Simulation summary

Calculations on Rb3LaNp2O9 (space group P-3m1) with r2SCAN+U yield a ΔE$_f$ of -2.9 eV atom⁻¹.
Calculations on RbAu5 (space group P6/mmm) with DFT-r2SCAN yield an Au 5d projected DOS at the Fermi level (states/eV per Au atom) of 0.069.